Relaxed structures from a DFT study of an O vacancy near the interface of HfO2 on In-terminated InP(001)

They can include metastable forms and reference structures, such as a clean host or a free molecule. Learned potentials proposed many of the starting structures, and made any amorphous part.

A periodic cell (H2Hf40In48O90P40, charge +2), relaxed in r2SCAN:
220
Lattice="11.8136 0 0 0 11.8136 0 -0.8021 0.7051 27.9106" pbc="T T T"
O 1.27 1.654 0.17
In 9.121 5.64 0.192
In 11.654 8.871 0.259
In 5.3 9.313 0.272
In 8.855 0.193 0.634
H 9.843 10.517 0.555
In 11.596 3.177 0.823
In 2.726 0.176 1.109
P 7.19 4.518 1.522
P 4.046 7.57 1.615
P 1.401 4.888 1.679
P 10.075 7.493 1.668
P 7.006 10.571 1.724
P 4.336 1.927 1.834
P 1.084 10.382 1.978
P 10.068 1.755 2.176
In 5.698 6.104 3.002
In 8.537 9.043 3.108
In 2.736 3.377 3.249
In 11.624 6.133 3.238
In 5.668 0.236 3.298
In 2.724 8.96 3.332
In 8.489 3.273 3.393
In 11.562 0.175 3.474
P 7.131 7.537 4.619
P 1.343 1.738 4.714
P 4.296 4.736 4.705
P 10.023 10.433 4.734
P 4.186 10.535 4.744
P 7.118 1.677 4.817
P 10.12 4.692 4.752
P 1.235 7.554 4.813
In 2.748 0.233 6.232
In 8.634 0.162 6.22
In 5.659 3.198 6.238
In 11.617 3.168 6.192
In 2.785 6.12 6.237
In 8.633 6.156 6.201
In 5.705 9.027 6.161
In 11.575 9.063 6.241
P 4.22 1.698 7.724
P 10.146 1.651 7.656
P 1.303 4.626 7.691
P 7.176 4.657 7.694
P 4.252 7.592 7.719
P 10.144 7.565 7.717
P 7.199 10.457 7.688
P 1.259 10.56 7.697
In 8.682 3.155 9.109
In 5.731 11.981 9.098
In 2.766 3.187 9.207
In -0.15 6.114 9.178
In 5.72 6.11 9.212
In 8.687 9.009 9.205
In 2.752 9.078 9.161
In -0.222 12.012 9.189
P 7.222 1.635 10.57
P 1.233 1.731 10.648
P 10.159 4.617 10.609
P 4.297 10.519 10.613
P 4.253 4.644 10.733
P 7.261 7.508 10.715
P 1.331 7.585 10.688
P 10.19 10.454 10.7
In 2.766 12.031 11.957
In 8.682 11.979 12.041
In 5.784 3.092 12.075
In -0.119 3.314 12.148
In 5.799 9.057 12.094
In 8.707 5.96 12.196
In 2.826 6.186 12.244
In -0.16 8.971 12.24
P 10.2 1.643 13.513
P 4.193 1.658 13.51
P 1.504 10.498 13.504
P 7.178 10.6 13.623
P 7.394 4.288 13.676
P 1.112 4.918 13.698
P 10.046 7.512 13.738
P 4.54 7.572 13.702
In 2.908 3.465 14.635
In -0.203 11.832 14.738
In 5.977 5.828 15.032
In 2.996 9.086 15.049
In 5.55 11.963 15.022
In 8.454 2.349 15.143
In 8.717 9.232 15.086
O 10.563 10.137 15.475
O 4.125 5.032 15.605
In 11.275 6.36 15.623
H 1.788 8.1 15.826
O 6.755 1.546 15.96
O 4.193 10.585 16.061
O 7.521 6.078 16.535
O 2.305 3.224 16.638
O 10.438 4.785 16.778
O -0.099 12.08 16.8
O 0.938 5.797 17.037
O 8.143 9.066 17.071
O 8.977 2.228 17.249
O 11.166 7.985 17.243
Hf 2.994 5.154 17.266
Hf 11.163 10.124 17.384
O 4.708 1.249 17.7
Hf 8.671 4.502 17.72
O 6.526 11.34 17.764
O 3.105 7.097 17.87
O 6.852 3.759 18.029
Hf 7.286 7.444 18.028
O 1.24 9.446 18.001
Hf 4.586 10.94 17.975
O 9.565 11.251 18.008
Hf 6.737 1.66 18.109
Hf 2.9 2.056 18.217
O 5.63 8.746 18.162
Hf 10.604 1.263 18.316
O 0.507 2.413 18.307
O 4.087 3.926 18.349
Hf 0.993 7.442 18.385
Hf -0.006 4.287 18.459
O 2.692 11.838 18.565
O 5.766 6.346 18.922
Hf 7.958 10.352 18.869
O 8.594 5.969 19.039
O 9.941 3.651 19.117
O 1.779 5.1 19.115
O -0.003 11.353 19.286
Hf 4.297 7.732 19.398
O 8.354 8.315 19.512
O 3.905 9.806 19.574
O 7.652 0.672 19.706
Hf 5.555 4.455 19.66
Hf 1.804 10.365 19.739
O 5.926 2.512 19.903
O -0.409 7.17 20.039
O 2.116 8.133 20.046
O 2.893 2.538 20.129
O 10.415 1.437 20.394
O 6.671 9.985 20.549
O 9.371 10.35 20.457
O 0.079 4.194 20.567
O 3.937 5.42 20.671
Hf 9.431 6.964 20.683
O 4.894 12.122 20.73
Hf 2.055 4.368 21.069
Hf 10.917 11.46 21.213
Hf 10.13 3.321 21.27
Hf 6.645 1.403 21.393
O 4.817 7.967 21.397
O 0.49 9.879 21.371
Hf 4.866 10.243 21.455
O 2.764 11.106 21.52
O 6.365 4.922 21.556
O 9.223 5.166 21.609
Hf 3.283 1.322 21.765
Hf 0.937 7.786 21.781
O 8.156 2.725 21.96
Hf 8.14 9.959 21.988
O 1.861 2.775 22.276
O 8.415 7.939 22.251
O 1.74 5.95 22.401
Hf 4.922 6.119 22.395
O 4.916 2.151 22.531
O 0.431 12.285 22.522
O 6.69 11.439 22.604
O 9.624 11.189 22.764
O -0.613 7.66 22.911
O 11.069 3.262 23.015
O 2.224 8.763 23.036
Hf 7.809 4.527 23.16
O 3.912 4.579 23.334
Hf 1.576 10.704 23.289
O 4.577 10.159 23.44
O 2.688 0.804 23.741
Hf 0.641 2.1 23.843
O 6.523 6.101 23.82
O 8.021 9.761 24.072
O 9.057 5.902 24.211
O 4.009 6.85 24.165
O 6.548 3.238 24.314
O -0.112 9.975 24.256
Hf 8.033 7.7 24.44
Hf 4.597 3.009 24.45
Hf 2.203 5.65 24.46
O 8.931 3.404 24.621
Hf 6.228 10.808 24.607
O 10.804 0.851 24.691
O 2.04 3.573 24.653
O 0.109 5.884 24.831
O 6.037 8.489 24.776
Hf 9.832 10.756 24.758
O 5.246 0.863 24.945
Hf -0.158 8.009 24.932
Hf 3.672 8.817 24.852
O 2.399 10.399 25.139
Hf 10.335 4.686 25.268
O 1.917 7.599 25.322
O 7.946 11.896 25.297
O 9.73 8.533 25.355
Hf 7.768 2.049 25.591
Hf 5.496 6.557 25.723
O -0.178 3.175 25.751
Hf 3.391 12.097 25.772
O 1.396 1.191 25.932
O 5.034 4.622 26.02
O 4.789 10.396 26.089
O 3.679 2.402 26.347
O 7.401 6.88 26.329
Hf -0.649 1.155 26.595
Hf 1.791 3.236 26.62
O 2.209 5.208 26.644
O 4.188 7.758 26.652
O 10.634 11.024 26.68
O 9.342 1.917 26.93
O 0.13 8.197 27.059
O 9.793 5.064 27.182
O 6.729 2.227 27.285
In 1.926 7.138 27.555
O 3.177 11.638 27.744
In 5.151 3.476 27.842

A periodic cell (H2Hf40In48O90P40, charge +2), relaxed in r2SCAN:
220
Lattice="11.8136 0 0 0 11.8136 0 -0.8021 0.7051 27.9106" pbc="T T T"
H 9.462 10.526 0.028
O 1.352 1.628 0.218
In 9.134 5.644 0.234
In 5.294 9.157 0.177
In 11.652 8.853 0.283
In 8.632 0.098 0.678
In 11.444 3.015 0.74
In 2.763 0.102 1.118
P 7.153 4.518 1.514
P 1.241 4.774 1.633
P 3.973 7.533 1.64
P 10.027 7.522 1.684
P 4.312 1.91 1.835
P 6.859 10.457 1.785
P 1.048 10.372 1.986
P 9.936 1.63 2.175
In 5.595 6.044 3
In 2.615 3.313 3.201
In 11.535 6.069 3.213
In 8.433 8.984 3.15
In 5.562 0.18 3.325
In 2.624 8.902 3.345
In 8.39 3.2 3.374
In 11.474 0.115 3.48
P 7.001 7.48 4.623
P 1.224 1.701 4.698
P 4.162 4.681 4.67
P 9.987 4.656 4.719
P 9.916 10.389 4.732
P 7.006 1.636 4.816
P 1.109 7.503 4.796
P 4.055 10.496 4.75
In 11.465 3.119 6.148
In 5.573 8.986 6.149
In 2.599 0.184 6.222
In 5.508 3.146 6.202
In 2.658 6.068 6.201
In 8.488 6.092 6.191
In 11.434 8.997 6.228
In 8.522 11.935 6.207
P 10.022 1.605 7.644
P 1.126 4.599 7.623
P 4.052 1.678 7.692
P 7.025 4.584 7.666
P 9.959 7.542 7.695
P 4.093 7.56 7.684
P 7.05 10.445 7.654
P 1.091 10.519 7.669
In 5.573 11.969 9.049
In 2.539 3.143 9.14
In 8.518 3.076 9.085
In 5.548 6.05 9.14
In 11.477 6.067 9.108
In 2.572 9.035 9.12
In 8.526 9.022 9.187
In 11.452 11.963 9.193
P 10.017 4.544 10.541
P 4.08 10.544 10.527
P 7.056 1.576 10.565
P 3.988 4.637 10.626
P 7.066 7.481 10.608
P 1.083 7.573 10.612
P 1.076 1.697 10.656
P 10.018 10.461 10.711
In 5.499 3.061 11.903
In 5.55 9.025 11.918
In 8.588 5.985 12.033
In 2.625 12.027 11.99
In 11.442 3.197 12.149
In 2.52 6.141 12.131
In 8.521 11.959 12.118
In 11.443 8.931 12.238
P 6.968 4.516 13.377
P 4.065 7.713 13.483
P 7.038 10.347 13.481
P 1.238 10.556 13.493
P 4.135 1.615 13.555
P 9.856 1.789 13.631
P 1.021 4.72 13.685
P 9.983 7.322 13.664
In 5.6 6.145 14.696
In 11.27 11.859 14.695
In 2.883 3.432 14.756
In 7.824 2.753 14.926
In 5.611 11.822 14.891
In 8.391 8.812 14.992
In 2.847 9.314 15.038
O 10.142 10.137 15.179
In -0.433 6.073 15.472
O 4.032 5.077 15.59
O 7.122 1.051 15.845
O 7.045 7.144 15.859
O 4.32 10.54 16.061
H 1.908 8.591 16.295
O -0.194 11.753 16.748
O 2.58 3.143 16.803
O 7.229 3.479 16.845
O 10.325 4.818 16.832
O 11.306 7.827 16.751
Hf 10.698 9.801 17.04
O 1.061 5.667 17.062
O 8.563 8.967 17.171
Hf 3.266 5.142 17.452
O 5.039 1.141 17.708
Hf 8.868 4 17.793
Hf 7.132 7.391 17.838
O 6.751 11.129 17.794
O 9.165 2.002 17.866
O 3.034 7.153 17.861
Hf 7.118 1.369 17.977
Hf 4.759 10.855 17.974
O 0.219 2.63 18.123
Hf 0.976 7.511 18.17
Hf 3.34 2.017 18.263
O 5.743 8.749 18.293
O 0.631 9.511 18.278
O 9.718 11.063 18.276
Hf 10.948 1.005 18.367
O 4.479 3.817 18.39
O 5.425 6.257 18.389
O 2.878 11.791 18.449
Hf 0.12 4.492 18.636
O 7.831 5.524 18.837
Hf 8.089 10.138 19.038
O 2.058 4.871 19.159
O -0.503 6.639 19.427
Hf 4.225 7.668 19.448
O 8.382 7.926 19.43
O 9.96 4.311 19.496
O 6.68 2.772 19.559
Hf 5.889 4.647 19.614
O 3.917 9.757 19.552
O 0.406 11.817 19.62
Hf 1.829 10.413 19.697
O 7.71 12.245 19.79
O 2.043 8.085 19.977
O 3.103 2.517 20.166
Hf 9.409 6.327 20.153
O 10.395 1.482 20.501
O 4.171 5.584 20.571
O 9.505 10.142 20.606
O 5.036 12.161 20.633
O 0.309 4.101 20.692
O 6.783 9.829 20.663
Hf 2.277 4.333 21.147
Hf 6.824 1.457 21.303
Hf 10.976 11.486 21.297
Hf 10.284 3.301 21.418
O 4.796 8.011 21.413
O 0.605 9.911 21.405
Hf 4.955 10.254 21.417
O 6.535 5.062 21.532
O 2.87 11.14 21.505
Hf 3.449 1.32 21.785
O 9.347 5.207 21.784
Hf 1.205 7.869 21.883
O 8.264 2.776 22.011
Hf 8.224 9.928 22.133
O 2.018 2.733 22.32
O 1.913 5.986 22.408
Hf 5.034 6.173 22.442
O 5.11 2.198 22.453
O 8.289 7.984 22.481
O 6.848 11.577 22.573
O 0.472 12.303 22.621
O 9.717 11.194 22.861
O -0.35 7.721 22.964
O -0.569 3.334 23.131
O 2.445 8.831 23.053
O 4.02 4.561 23.161
Hf 7.911 4.598 23.238
Hf 1.677 10.772 23.308
O 4.753 10.238 23.4
O 2.78 0.804 23.756
Hf 0.792 2.118 23.918
O 6.561 6.05 23.899
O 4.048 6.824 24.221
O 9.122 5.972 24.34
O 8.019 9.883 24.257
O 0.014 10.054 24.341
O 6.668 3.289 24.403
Hf 4.705 3.072 24.455
Hf 2.262 5.692 24.515
Hf 8.06 7.773 24.48
O 9.088 3.464 24.586
Hf 6.311 11.063 24.576
O 2.228 3.609 24.709
O 6.015 8.396 24.722
O 10.885 0.92 24.756
Hf 3.841 8.862 24.827
Hf 9.9 10.811 24.835
O 5.256 0.995 24.889
O 0.216 5.933 24.872
Hf -0.073 8.084 24.958
O 2.55 10.425 25.131
Hf 10.444 4.748 25.298
O 9.815 8.631 25.347
O 8.052 12.104 25.268
O 2.005 7.657 25.37
Hf 7.966 2.201 25.684
O -0.024 3.253 25.812
Hf 5.549 6.594 25.788
Hf 3.466 12.138 25.805
O 1.486 1.23 25.94
O 5.027 4.636 25.977
O 4.95 10.506 26.055
O 3.765 2.415 26.415
O 7.41 6.93 26.408
Hf -0.551 1.195 26.644
Hf 1.881 3.273 26.702
O 2.28 5.246 26.703
O 4.312 7.918 26.709
O 10.675 11.087 26.776
O 9.541 2.148 27.012
O 0.121 8.188 27.1
O 9.779 5.089 27.182
O 6.785 2.255 27.316
In 1.859 7.117 27.626
O 3.199 11.558 27.737
In 5.168 3.483 27.841

A periodic cell (H2Hf40In48O90P40, charge +1, net moment 1 μB), relaxed in r2SCAN:
220
Lattice="11.8136 0 0 0 11.8136 0 -0.8021 0.7051 27.9106" pbc="T T T"
H 9.461 10.549 0.072
O 1.285 1.673 0.154
In 9.298 5.447 0.172
In 11.539 8.925 0.279
In 5.262 9.212 0.264
In 8.634 0.172 0.646
In 11.365 3.144 0.604
In 2.691 0.138 1.11
P 7.055 4.606 1.471
P 9.923 7.55 1.62
P 3.91 7.572 1.644
P 1.179 4.809 1.68
P 4.245 1.941 1.803
P 6.852 10.54 1.783
P 0.977 10.418 1.976
P 9.939 1.714 2.125
In 5.519 6.056 2.994
In 8.42 9.033 3.131
In 2.6 3.349 3.212
In 11.439 6.16 3.187
In 5.517 0.238 3.313
In 8.333 3.269 3.279
In 2.565 8.949 3.336
In 11.415 0.174 3.465
P 6.963 7.517 4.595
P 1.185 1.74 4.694
P 4.113 4.718 4.709
P 9.936 4.687 4.687
P 9.881 10.441 4.744
P 4.021 10.533 4.738
P 6.988 1.692 4.782
P 1.06 7.543 4.793
In 11.419 3.163 6.131
In 5.545 9.012 6.134
In 2.568 0.22 6.214
In 8.478 0.171 6.202
In 5.492 3.175 6.199
In 2.599 6.104 6.215
In 8.45 6.127 6.165
In 11.403 9.041 6.23
P 9.995 1.637 7.645
P 1.085 4.62 7.636
P 4.036 1.699 7.691
P 7.012 4.609 7.667
P 4.071 7.585 7.686
P 9.937 7.557 7.686
P 1.076 10.548 7.676
P 7.023 10.468 7.653
In 8.502 3.103 9.099
In 2.523 3.164 9.138
In 5.531 6.067 9.14
In 11.444 6.087 9.125
In 2.557 9.06 9.129
In 5.549 11.987 9.056
In 8.507 9.033 9.179
In 11.428 11.988 9.194
P 4.07 10.558 10.546
P 7.047 1.584 10.574
P 3.985 4.641 10.633
P 10.005 4.553 10.574
P 7.073 7.473 10.613
P 1.077 7.582 10.62
P 1.065 1.713 10.659
P 10.012 10.458 10.709
In 5.502 3.072 11.926
In 5.558 9.023 11.91
In 2.607 12.045 12.006
In 8.579 5.98 12.083
In 2.521 6.15 12.141
In 8.511 11.946 12.117
In 11.447 3.207 12.176
In 11.438 8.93 12.253
P 6.982 4.482 13.433
P 4.096 7.702 13.478
P 7.047 10.319 13.489
P 1.242 10.552 13.507
P 4.123 1.625 13.57
P 9.872 1.749 13.634
P 1.022 4.741 13.708
P 9.994 7.319 13.707
In 5.631 6.152 14.731
In 11.254 11.808 14.73
In 2.905 3.479 14.772
In 7.846 2.658 14.946
In 5.578 11.782 14.874
In 8.383 8.79 15.049
In 2.842 9.266 15.044
O 10.148 10.085 15.25
In -0.423 6.079 15.547
O 4.037 5.123 15.617
O 7.127 0.933 15.835
O 7.083 7.125 15.9
O 4.323 10.486 16.078
H 1.823 8.456 16.171
O 2.623 3.188 16.802
O 10.366 4.739 16.843
O -0.221 11.725 16.782
O 7.261 3.291 16.864
O 11.247 7.762 16.918
O 1.041 5.671 17.132
Hf 10.719 9.757 17.114
O 8.582 8.929 17.23
Hf 3.336 5.185 17.509
O 5.05 1.119 17.709
Hf 8.873 3.997 17.832
O 6.786 11.094 17.846
O 9.187 1.917 17.852
O 3.015 7.197 17.907
Hf 7.192 7.281 17.91
Hf 7.155 1.33 17.964
Hf 4.783 10.857 17.984
O 0.429 2.498 18.16
Hf 3.328 2.014 18.251
O 5.33 6.226 18.342
Hf 0.968 7.475 18.299
O 0.718 9.493 18.256
Hf 10.962 0.989 18.398
O 4.498 3.781 18.406
O 5.842 8.69 18.373
O 9.781 10.976 18.423
O 2.892 11.78 18.446
Hf 0.147 4.345 18.615
O 7.64 5.365 18.678
Hf 8.092 10.028 19.057
O 2.073 4.865 19.168
O 10.061 4.001 19.407
Hf 4.26 7.68 19.468
O 8.411 7.846 19.503
O 6.657 2.699 19.583
Hf 5.913 4.619 19.593
O 3.99 9.783 19.559
O 0.427 11.781 19.643
Hf 1.876 10.392 19.693
O -0.274 6.93 19.862
O 7.751 12.182 19.888
O 2.155 8.156 20.045
O 3.097 2.493 20.161
O 10.419 1.448 20.523
O 4.174 5.636 20.562
O 5.021 12.163 20.645
O 0.328 4.077 20.686
O 6.788 9.791 20.675
O 9.557 9.905 20.698
Hf 9.643 7.107 21.041
Hf 2.285 4.332 21.145
Hf 6.802 1.446 21.269
Hf 10.259 3.321 21.349
Hf 10.97 11.434 21.28
O 0.616 9.878 21.381
O 6.473 5.005 21.548
O 4.8 8.047 21.457
Hf 4.973 10.251 21.481
O 2.89 11.061 21.532
O 9.31 5.227 21.645
Hf 0.994 7.737 21.705
Hf 3.427 1.291 21.773
O 8.246 2.767 21.992
Hf 8.178 10.001 22.148
O 2.008 2.713 22.309
O 1.873 5.974 22.365
Hf 5.021 6.196 22.428
O 10.996 7.669 22.405
O 8.312 7.979 22.41
O 5.045 2.199 22.473
O 6.658 11.452 22.601
O 0.458 12.254 22.604
O 9.59 11.354 22.79
O -0.565 3.436 23.132
O 3.975 4.617 23.175
Hf 7.865 4.583 23.17
O 1.896 8.59 23.318
Hf 1.658 10.699 23.26
O 4.581 10.118 23.459
O 2.742 0.766 23.74
Hf 0.785 2.102 23.883
O 6.567 6.104 23.864
O 9.141 5.969 24.151
O 4.071 6.907 24.215
O 8.074 9.86 24.22
O -0.1 10.091 24.205
Hf 4.641 3.053 24.433
O 6.601 3.309 24.375
O 9.031 3.486 24.55
Hf 2.326 5.723 24.515
Hf 8.152 7.747 24.528
O 0.272 6.151 24.612
Hf 6.251 10.935 24.62
O 10.831 0.945 24.699
O 2.249 3.625 24.675
O 6.123 8.495 24.798
Hf 9.88 10.857 24.77
O 5.209 0.913 24.884
Hf 10.575 4.736 24.952
Hf 0.145 8.22 25.028
Hf 3.788 8.838 25.009
O 9.918 8.563 25.247
O 2.429 10.38 25.157
O 7.96 12.073 25.247
Hf 7.909 2.199 25.62
O 2.113 7.601 25.645
O -0.009 3.217 25.689
Hf 5.629 6.606 25.785
Hf 3.408 12.115 25.791
O 1.446 1.211 25.895
O 4.944 4.686 25.942
O 4.844 10.474 26.1
O 7.529 6.843 26.35
O 3.743 2.399 26.382
Hf -0.603 1.231 26.598
Hf 1.853 3.249 26.665
O 2.132 5.216 26.692
O 10.638 11.107 26.701
O 4.476 7.908 26.77
O 10.098 5.12 26.851
O 9.473 2.13 26.959
O 0.142 8.349 27.062
O 6.748 2.301 27.265
O 3.14 11.588 27.743
In 5.135 3.535 27.82
In 1.704 7.026 27.776

A periodic cell (H2Hf40In48O90P40), relaxed in r2SCAN:
220
Lattice="11.8136 0 0 0 11.8136 0 -0.8021 0.7051 27.9106" pbc="T T T"
In 9.112 5.579 0.146
O 1.288 1.638 0.186
In 11.633 8.842 0.236
In 5.207 9.353 0.309
H 9.663 10.501 0.37
In 8.774 0.204 0.596
In 11.523 3.159 0.697
In 2.671 0.187 1.157
P 7.119 4.513 1.467
P 1.307 4.88 1.626
P 10.003 7.488 1.613
P 3.967 7.577 1.607
P 6.928 10.598 1.73
P 4.286 1.948 1.837
P 1.005 10.379 1.97
P 10.01 1.759 2.127
In 5.625 6.095 2.957
In 8.456 9.034 3.072
In 2.633 3.386 3.209
In 11.534 6.113 3.191
In 5.588 0.249 3.304
In 8.398 3.256 3.329
In 2.628 8.951 3.322
In 11.469 0.174 3.447
P 7.033 7.537 4.576
P 1.241 1.744 4.674
P 10 4.691 4.694
P 4.198 4.75 4.659
P 9.92 10.437 4.696
P 4.083 10.542 4.711
P 7.041 1.694 4.793
P 1.123 7.546 4.771
In 11.485 3.161 6.137
In 5.601 9.032 6.122
In 2.633 0.233 6.195
In 8.538 0.168 6.195
In 5.558 3.213 6.19
In 2.678 6.125 6.196
In 8.515 6.142 6.162
In 11.462 9.057 6.199
P 10.047 1.644 7.63
P 4.101 1.722 7.649
P 1.152 4.644 7.603
P 7.073 10.484 7.635
P 1.132 10.565 7.643
P 7.067 4.647 7.665
P 4.13 7.613 7.668
P 10.007 7.571 7.653
In 5.598 12.014 9.046
In 8.567 3.131 9.098
In 2.602 3.194 9.104
In 11.513 6.112 9.117
In 8.571 9.042 9.145
In 2.618 9.092 9.123
In 5.588 6.115 9.157
In 11.481 11.994 9.184
P 7.093 1.611 10.542
P 4.12 10.593 10.545
P 1.149 1.731 10.588
P 10.064 4.597 10.558
P 4.024 4.683 10.603
P 1.135 7.623 10.608
P 7.121 7.551 10.602
P 10.077 10.437 10.665
In 5.57 3.129 11.908
In 5.62 9.091 11.955
In 2.623 12.063 12.01
In -0.27 3.21 12.12
In 8.597 6.02 12.07
In 2.584 6.201 12.139
In 8.551 11.928 12.052
In -0.306 8.963 12.275
P 9.99 1.672 13.429
P 7.047 4.505 13.377
P 4.125 1.705 13.508
P 4.17 7.734 13.5
P 7.078 10.425 13.544
P 1.316 10.568 13.563
P 1.057 4.8 13.675
P 10.026 7.37 13.702
In 2.972 3.58 14.737
In 5.742 6.163 14.716
In 11.281 11.829 14.751
In 5.622 11.996 14.877
In 8.483 3.058 15.018
In 8.426 8.851 15.074
In 3.001 9.34 15.1
O 10.166 10.127 15.301
O 4.126 5.179 15.635
In -0.372 6.166 15.561
O 7.102 1.344 15.738
O 7.159 7.193 15.916
O 4.48 10.573 16.118
H 1.97 8.596 16.261
O 2.617 3.27 16.745
O -0.37 11.821 16.836
O 11.279 7.864 16.922
O 10.555 4.932 17.006
O 1.142 5.777 17.116
Hf 10.686 9.835 17.204
O 8.601 9.101 17.294
O 6.903 3.562 17.526
Hf 3.351 5.233 17.513
O 4.94 1.174 17.568
Hf 7.011 1.555 17.731
Hf 8.909 4.048 17.716
O 9.061 1.92 17.876
O 3.061 7.23 17.933
Hf 7.217 7.334 17.94
Hf 4.832 10.923 18.076
Hf 3.233 2.064 18.216
O 0.522 2.492 18.167
O 6.833 11.337 18.228
Hf 0.994 7.554 18.306
O 0.721 9.57 18.255
O 4.445 3.795 18.443
O 5.424 6.231 18.417
O 5.852 8.764 18.353
Hf 10.916 1.115 18.482
O 2.907 11.807 18.474
Hf 0.161 4.366 18.556
O 7.857 5.497 18.684
O 9.897 10.988 18.745
O 2.068 4.813 19.125
Hf 8.12 10.04 19.226
O 10.088 3.881 19.307
Hf 6.135 4.427 19.343
Hf 4.285 7.692 19.491
O 8.397 7.903 19.527
O 3.985 9.798 19.588
O 6.602 2.405 19.736
Hf 1.856 10.461 19.703
O 0.44 11.871 19.681
O -0.265 7.099 19.93
O 2.16 8.209 20.023
O 3.092 2.49 20.154
O 10.42 1.521 20.546
O 3.963 5.722 20.567
O 0.285 4.189 20.671
O 6.718 9.679 20.75
O 8.143 11.759 20.703
O 5.06 12.091 20.654
O 9.617 9.587 20.875
Hf 2.268 4.327 21.105
Hf 9.64 7.299 21.118
Hf 10.812 11.396 21.181
Hf 10.247 3.408 21.324
Hf 6.838 1.327 21.403
O 6.419 4.946 21.416
O 0.533 9.895 21.356
O 4.789 8.016 21.491
Hf 4.926 10.208 21.519
O 2.841 11.093 21.529
O 9.283 5.306 21.641
Hf 3.389 1.276 21.741
Hf 1.001 7.789 21.668
O 8.235 2.792 22.005
Hf 8.114 10.087 22.2
O 1.916 2.67 22.25
Hf 4.948 6.107 22.31
O 1.748 5.973 22.371
O 5.014 2.086 22.526
O 8.249 7.98 22.474
O 11.066 7.663 22.619
O 0.334 12.222 22.569
O 6.523 11.385 22.742
O 9.631 11.28 22.867
O 3.874 4.516 23.106
Hf 7.821 4.582 23.089
O 2.144 8.713 23.071
O -0.658 3.413 23.158
Hf 1.558 10.702 23.225
O 4.493 10.136 23.499
O 2.672 0.768 23.725
Hf 0.679 2.058 23.816
O 6.49 6.069 23.808
O 3.976 6.806 24.12
O 9.041 5.942 24.231
O -0.162 9.95 24.225
O 6.525 3.252 24.32
O 8 9.823 24.263
Hf 4.581 2.974 24.392
Hf 2.185 5.649 24.377
Hf 7.988 7.716 24.514
O 8.922 3.434 24.566
O 2.085 3.582 24.632
O 10.765 0.905 24.727
O 0.101 5.948 24.681
Hf 6.156 10.827 24.699
O 5.98 8.48 24.814
Hf 3.615 8.792 24.847
Hf 9.842 10.799 24.81
Hf -0.155 8.03 24.915
O 5.151 0.858 24.972
Hf 10.382 4.667 25.116
O 2.321 10.373 25.131
O 1.895 7.571 25.321
O 7.885 11.987 25.329
O 9.746 8.503 25.373
Hf 7.783 2.129 25.591
Hf 5.436 6.524 25.683
O -0.156 3.228 25.823
Hf 3.303 12.077 25.76
O 1.357 1.219 25.865
O 4.925 4.596 25.936
O 4.694 10.378 26.139
O 3.649 2.383 26.358
O 7.317 6.827 26.351
Hf -0.654 1.198 26.612
Hf 1.788 3.258 26.613
O 2.145 5.214 26.639
O 4.12 7.692 26.646
O 10.656 11.058 26.719
O 9.357 1.999 26.951
O 0.127 8.216 26.999
O 9.783 5.067 27.078
O 6.709 2.273 27.28
In 1.938 7.138 27.515
O 3.06 11.643 27.749
In 5.076 3.464 27.786
